DFT results

Within PBEsol, NbYN2 (space group P6_3/mmc, #194) is found to have a lowest zone-centre optic mode frequency (negative when imaginary) of 117.4 cm^-1.
Within PBEsol, ZrLa2CaO6 (space group R-3, #148) is found to have a lowest zone-centre optic mode frequency (negative when imaginary) of 88.89 cm^-1.
Al5Ir6Zr (space group Cmmm, #65) was studied in MACE-MPA-0 (machine-learned potential), where its lowest zone-centre optic mode frequency (negative when imaginary) equals 74.13 cm^-1.
Within PBEsol, InAgSr (space group P-62m, #189) is found to have a lowest zone-centre optic mode frequency (negative when imaginary) of 60.61 cm^-1.
Cu2Pd3W (space group P4/mmm, #123) was studied in MACE-MPA-0 (machine-learned potential), where its lowest zone-centre optic mode frequency (negative when imaginary) equals 73.53 cm^-1.
Within MACE-MPA-0 (machine-learned potential), V3Ru2 (space group P4/mmm) is found to have a lowest zone-centre optic mode frequency (negative when imaginary) of 67.40 cm^-1.
Within MACE-MPA-0 (machine-learned potential), Pd3Sb2 (space group Ibam, #72) is found to have a lowest zone-centre optic mode frequency (negative when imaginary) of 58.07 cm^-1.
Within SevenNet-l3i5 (machine-learned potential), Sc4CS3 (space group I4/mmm, #139) is found to have a lowest zone-centre optic mode frequency (negative when imaginary) of 129.0 cm^-1.
Zn4Pd2Ba3 (space group C2/m, #12) was studied in PET-OMat-S (machine-learned potential), where its lowest zone-centre optic mode frequency (negative when imaginary) equals 40.59 cm^-1.
Within PET-OMat-S+D3(BJ) (machine-learned potential), Ga6In2Se7S (space group Cm, #8) is found to have a lowest zone-centre optic mode frequency (negative when imaginary) of 41.19 cm^-1.
Ag5Cu3 (space group I4mm) was studied in MACE-MPA-0 (machine-learned potential), where its lowest zone-centre optic mode frequency (negative when imaginary) equals 76.38 cm^-1.
Within PET-OMat-S (machine-learned potential), GaIn5Mg4 (space group P-1, #2) is found to have a lowest zone-centre optic mode frequency (negative when imaginary) of 36.29 cm^-1.